{"compound": "alpha-alumina", "space_group": "R-3c, no. 167", "system": "Mn_Al defect, charge 0, spin 2, about C1 symmetry, nucleus: O with 3 Al at 1.87 to 2.00 Å and 1 Mn at 1.88 Å, 1.88 Å from the atom with the most spin", "method": "DD-PBE0 on HSE06 geometries", "¹⁷O Fermi contact term [MHz]": 2.00, "anisotropic ¹⁷O hyperfine coupling constant b (A∥ = a + 2b) [MHz]": 2.23, "net unpaired spin inside the atomic Voronoi polyhedron [electrons]": 0.008}
{"compound": "MgO (magnesium oxide)", "system": "F_O–N_O pair, charge +1, spin 1/2, about C2 symmetry, nucleus: O with 6 Mg at 2.08 to 2.15 Å, 2.92 Å from the atom with the most spin, mean of 2 alike", "method": "PBEsol on HSE06 geometries", "¹⁷O Fermi contact term [MHz]": -5.01, "anisotropic ¹⁷O hyperfine coupling constant b (A∥ = a + 2b) [MHz]": -7.17, "CQ(¹⁷O) [MHz]": -0.55, "net unpaired spin inside the atomic Voronoi polyhedron [electrons]": 0.043}
{"compound": "rutile titanium dioxide", "system": "Rh_Ti defect, charge 0, spin 1/2, about C2h symmetry, nucleus: O with 1 Rh at 1.95 Å and 2 Ti at 1.98 to 1.99 Å, 1.95 Å from the atom with the most spin, mean of 2 alike", "method": "r2SCAN on HSE06 geometries", "remark": "in a test radical the isotropic part was over 25% off the all-electron value", "¹⁷O Fermi contact term [MHz]": -11.6, "anisotropic ¹⁷O hyperfine coupling constant b (A∥ = a + 2b) [MHz]": -16.3}
{"compound": "m-zirconia", "system": "Ge_Zr–La_Zr pair, charge 0, spin 1/2, about C1 symmetry, nucleus: O with 3 Zr at 2.06 to 2.14 Å, 2.7 Å from the atom with the most spin", "method": "r2SCAN on HSE06 geometries", "remark": "a lower, rearranged state exists; in a test radical the isotropic part was over 25% off the all-electron value", "¹⁷O Fermi contact term [MHz]": -6.10, "anisotropic ¹⁷O hyperfine coupling constant b (A∥ = a + 2b) [MHz]": -4.51}
{"compound": "HfO2", "space_group": "Pca21", "system": "Sr on Hf's site next to Ta on Hf's site, charge 0, spin 1/2, about C1 symmetry, nucleus: O with 1 O at 2.08 Å, 2 Hf at 2.08 Å and 1 Sr at 2.32 Å, with the most spin", "method": "DD-PBE0 on HSE06 geometries", "remark": "this charge is never the stable one; the electron may be partly the host's own", "¹⁷O Fermi contact term [MHz]": -51.0, "anisotropic ¹⁷O hyperfine coupling constant b (A∥ = a + 2b) [MHz]": -95.3, "CQ(¹⁷O) [MHz]": -9.80, "net unpaired spin inside the atomic Voronoi polyhedron [electrons]": 0.587}
{"compound": "rutile GeO2", "space_group": "P42/mnm", "system": "Fe on Ge's site, charge +1, spin 3/2, about D2h symmetry, nucleus: O with 1 Fe at 1.88 Å and 2 Ge at 1.91 Å, 1.88 Å from the atom with the most spin, mean of 2 alike", "method": "r2SCAN on HSE06 geometries", "remark": "in a test radical the isotropic part was over 25% off the all-electron value", "¹⁷O Fermi contact term [MHz]": -3.23, "anisotropic ¹⁷O hyperfine coupling constant b (A∥ = a + 2b) [MHz]": 3.31}
{"compound": "α-quartz silica", "system": "Ga_Si–Kᵢ pair, charge +1, spin 1/2, about C1 symmetry, nucleus: O with 1 Si at 1.69 Å and 1 Ga at 1.93 Å, with the most spin", "method": "DD-PBE0 on HSE06 geometries", "remark": "HSE06, which gave the structure, may spread the hole too far", "¹⁷O Fermi contact term [MHz]": -62.7, "anisotropic ¹⁷O hyperfine coupling constant b (A∥ = a + 2b) [MHz]": -128, "CQ(¹⁷O) [MHz]": -13.1, "net unpaired spin inside the atomic Voronoi polyhedron [electrons]": 0.828}
{"compound": "HfSiO₄ (hafnium silicate)", "space_group": "I4₁/amd, no. 141", "system": "F_O–Si_Hf pair, charge +2, spin 1/2, about C1 symmetry, nucleus: O with 1 Si at 1.64 Å and 2 Hf at 2.15 to 2.23 Å, 2.55 Å from the atom with the most spin", "method": "PBEsol on HSE06 geometries", "¹⁷O Fermi contact term [MHz]": -10.4, "anisotropic ¹⁷O hyperfine coupling constant b (A∥ = a + 2b) [MHz]": -18.8, "net unpaired spin inside the atomic Voronoi polyhedron [electrons]": 0.118}
{"compound": "ordered Hf₀.₅Zr₀.₅O₂", "space_group": "Pc, no. 7", "system": "Al_Zr–Ga_Hf pair, polar orthorhombic phase, Hf and Zr in alternate (001) planes, charge -1, spin 1/2, about C1 symmetry, nucleus: O with 2 Zr at 2.01 to 2.24 Å and 1 Hf at 2.13 Å, 2.63 Å from the atom with the most spin", "method": "DD-PBE0 on HSE06 geometries", "remark": "this charge is never the stable one", "¹⁷O Fermi contact term [MHz]": -11.5, "anisotropic ¹⁷O hyperfine coupling constant b (A∥ = a + 2b) [MHz]": -10.5, "CQ(¹⁷O) [MHz]": 1.62, "net unpaired spin inside the atomic Voronoi polyhedron [electrons]": 0.059}
{"compound": "ZnO (zinc oxide)", "system": "Te_O defect, charge +1, spin 1/2, about C1 symmetry, nucleus: O with 4 Zn at 1.94 to 2.00 Å, 3.37 Å from the atom with the most spin", "method": "r2SCAN on HSE06 geometries", "remark": "in a test radical the isotropic part was over 25% off the all-electron value", "¹⁷O Fermi contact term [MHz]": -19.4, "anisotropic ¹⁷O hyperfine coupling constant b (A∥ = a + 2b) [MHz]": -10.7}
{"compound": "rutile tin dioxide", "space_group": "P4₂/mnm, no. 136", "system": "Os_Sn defect, charge +3, spin 1/2, about D2h symmetry, nucleus: O with 1 Os at 1.89 Å and 2 Sn at 2.18 to 2.23 Å, 1.89 Å from the atom with the most spin, mean of 4 alike", "method": "PBEsol on HSE06 geometries", "¹⁷O Fermi contact term [MHz]": -5.52, "anisotropic ¹⁷O hyperfine coupling constant b (A∥ = a + 2b) [MHz]": -8.38, "CQ(¹⁷O) [MHz]": -2.49, "net unpaired spin inside the atomic Voronoi polyhedron [electrons]": 0.059}
{"compound": "β-gallium oxide", "system": "Li_Ga–S_O pair, charge +1, spin 1/2, on the Ga site with 4 O at a mean 1.84 Å and the O site with 3 Ga at a mean 1.91 Å, about C1 symmetry, nucleus: O with 1 Li at 1.79 Å and 2 Ga at 1.79 to 1.84 Å, 2.78 Å from the atom with the most spin", "method": "DD-PBE0 on HSE06 geometries", "remark": "this charge is never the stable one", "¹⁷O Fermi contact term [MHz]": -8.62, "anisotropic ¹⁷O hyperfine coupling constant b (A∥ = a + 2b) [MHz]": -5.12, "CQ(¹⁷O) [MHz]": -5.75, "net unpaired spin inside the atomic Voronoi polyhedron [electrons]": 0.030}
{"compound": "A-type lanthanum oxide", "system": "vanadium substituting for La, charge +1, spin 1/2, about Cs symmetry, nucleus: O with 1 V at 1.77 Å and 3 La at 2.61 to 2.72 Å, 1.77 Å from the atom with the most spin, mean of 2 alike", "method": "r2SCAN on HSE06 geometries", "remark": "in a test radical the isotropic part was over 25% off the all-electron value", "¹⁷O Fermi contact term [MHz]": 4.64, "anisotropic ¹⁷O hyperfine coupling constant b (A∥ = a + 2b) [MHz]": -2.58}